First-principles data

r2SCAN+U gives SrSiF₆ in R3̄m a computed minimum direct band gap of 8.69 eV.